r²SCAN gives a V_Ge× center in monoclinic Ni₃PdGeSi₃ in Pm (32-atom cell, μi = μi(pure element)) an E_f of 1.2 eV. GGA-PBEsol predicts that the (10-10) surface of CaPd2Sn in P63/mmc (3.9 Å film) has a surface energy of 1.3 J/m². GGA-PBEsol gives monoclinic Sn₃Pb₃S₄TeSe in Cm an average volume per atom of 26 Å³/atom. r²SCAN gives orthorhombic ordered Hf₁.₅Zr₁.₅In₄ in Amm2 an average volume per atom of 24 Å³/atom.